Calculations on electrons in Sc2Te3 (C2/m) with HSE06+SOC yield a thermopower S with 1e+18 carriers/cm³ at 900 K of -10 μV K⁻¹, a thermopower S with 1e+19 carriers/cm³ at 900 K of -98 μV K⁻¹, a thermopower S with 1e+20 carriers/cm³ at 900 K of -224 μV K⁻¹ and a thermopower S with 1e+21 carriers/cm³ at 900 K of -83 μV K⁻¹. Calculations on valence-band holes in orthorhombic SrAl2S4 (strontium thioaluminate) (Fddd) with HSE06+SOC yield a thermopower S with 1e+18 carriers/cm³ at 900 K of 730 μV K⁻¹, a thermopower S with 1e+19 carriers/cm³ at 900 K of 532 μV K⁻¹, a thermopower S with 1e+20 carriers/cm³ at 900 K of 334 μV K⁻¹ and a thermopower S with 1e+21 carriers/cm³ at 900 K of 139 μV K⁻¹. With HSE06+SOC, we obtain for holes in BaSr5Te6 (C2/m) a thermopower S with 1e+18 carriers/cm³ at 900 K of 612 μV K⁻¹, a thermopower S with 1e+19 carriers/cm³ at 900 K of 414 μV K⁻¹, a thermopower S with 1e+20 carriers/cm³ at 900 K of 224 μV K⁻¹ and a thermopower S with 1e+21 carriers/cm³ at 900 K of 78 μV K⁻¹. Calculations on electrons in YAl2N3 (Cmc21) with r2SCAN+SOC yield a thermopower S with 1e+18 carriers/cm³ at 900 K of -593 μV K⁻¹, a thermopower S with 1e+19 carriers/cm³ at 900 K of -396 μV K⁻¹, a thermopower S with 1e+20 carriers/cm³ at 900 K of -207 μV K⁻¹ and a thermopower S with 1e+21 carriers/cm³ at 900 K of -73 μV K⁻¹.